Calculated properties

GGA-PBEsol gives tetragonal ordered Si0.5Ge0.25Sn0.25 (#115) (-1% biaxial strain in the (001) plane) an atomic volume of 23.7 Å3/atom.